First-principles data

r²SCAN+rVV10 gives a surface W atom (bonded to 2 O and 10 W, and to N of the adsorbate; 1.0 Å below the adsorbate-free surface's top heavy atom) beside the adsorbed product of the step Ti(NMe2)4 → Ti(NMe2)3* + NMe2* on W(110)-(2×1) with 0.5 ML of O in threefold hollow sites (areal coverage of 0.88 per square nanometer) (remark: the product may have lower forms) a d_min(W–O) of 2.08 Å, a largest bonded W–O distance of 2.11 Å, a minimum W–W bond length of 2.59 Å, a W-W bond length (max) of 3.26 Å and a d(W–N_ads) of 2.23 Å.